We ran DFT-r2SCAN on Sc3Ni [Immm] and found that its wavelength (dip in reflectance) is 410 nm and its reflectance (dip in reflectance) is 42 %.
We ran DFT-r2SCAN on Sr4InGa2 [R-3m] and found that its wavelength (dip in reflectance) is 650 nm and its reflectance (dip in reflectance) is 57 %.
When PuICl [P3m1] is calculated with r2SCAN+rVV10, the wavelength (dip in reflectance) is 540 nm and the reflectance (dip in reflectance) is 10 %.
When LaAgAu4Ga2 [R-3m] is calculated with DFT-r2SCAN, the wavelength (dip in reflectance) is 510 nm and the reflectance (dip in reflectance) is 60 %.
When YMg6Cu6 [Immm] is calculated with DFT-r2SCAN, the wavelength (dip in reflectance) is 440 nm and the reflectance (dip in reflectance) is 48 %.
When BiZn2IrO8 [Cmmm] is calculated with DFT-r2SCAN, the wavelength (dip in reflectance) is 500 nm and the reflectance (dip in reflectance) is 30 %.
When Fr2CuO2 [I4/mmm] is calculated with r2SCAN+rVV10, the wavelength (dip in reflectance) is 510 nm and the reflectance (dip in reflectance) is 5 %.
When La4RuCu3 [P4/mmm] is calculated with DFT-r2SCAN, the wavelength (dip in reflectance) is 740 nm and the reflectance (dip in reflectance) is 48 %.
When La3IrPd [C2/m] is calculated with DFT-r2SCAN, the wavelength (dip in reflectance) is 460 nm and the reflectance (dip in reflectance) is 39 %.
When Nb4VSn2 [R-3m] is calculated with DFT-r2SCAN, the wavelength (dip in reflectance) is 420 nm and the reflectance (dip in reflectance) is 51 %.
We ran r2SCAN+rVV10 on Y3PTe2 [C2/m] and found that its wavelength (dip in reflectance) is 620 nm and its reflectance (dip in reflectance) is 20 %.
When Ba6Ag5Bi [Immm] is calculated with DFT-r2SCAN, the wavelength (dip in reflectance) is 550 nm and the reflectance (dip in reflectance) is 37 %.